First-principles data

[HSE06] interstitial H near the interface of amorphous SiO2 on amorphous InGaZnO4 (model 2), 3.5 Å into the amorphous InGaZnO4 from interface 2, bonded to 1 O at charge +1, bonded to 1 Ga + 1 In at charge -1 (remark: one site in one model; shallow levels aren't counted; its depth differs with its charge): stable charge across the gap of amorphous InGaZnO4 = 1 e
[TASK] W replacing Ga near the interface of an amorphous Al2O3 layer on amorphous InGaZnO4, 2.4 Å from interface 1 on the amorphous InGaZnO4 side (remark: one site in one model; shallow levels aren't counted): stable charge across the gap of amorphous InGaZnO4 = 3 e
[HISS] O-deficient site (V_O) with 2 H added, close to the a-HfO2/a-InGaZnO4 interface, 5.7 Å from interface 1 on the amorphous HfO2 side (remark: one site in one model; shallow levels aren't counted; the passivant doesn't stay bonded at the defect; includes a wider rearrangement of the stack): stable charge across the gap of amorphous InGaZnO4 = 4 e